Calculated properties

Calculations on wurtzite GaN with Zn on 12.5% of the cation sites and compensating vacancies on 4.17% of the N sites (stress-free, one quasi-random Ga42Zn6N46 cell) with r2SCAN+rVV10 yield an average Born effective charge of Ga perpendicular to the c axis of 2.61 e, a mean Z*_zz of Ga (z ∥ c) of 2.72 e, an average Born effective charge of Zn perpendicular to the c axis of 1.65 e, a mean Z*_zz of Zn (z ∥ c) of 1.84 e, an average Born effective charge of N perpendicular to the c axis of -2.60 e and a mean Z*_zz of N (z ∥ c) of -2.73 e.